Simulation summary

B3N2P [Fmm2]
functional: r2SCAN+D3(BJ)
lattice parameter a: 2.703 Å
b-axis lattice constant: 7.100 Å
c-axis lattice parameter: 14.40 Å
ρ<sub>calc</sub>: 2.196 g cm⁻³
mean distance to the closest neighbouring atom: 1.509 Å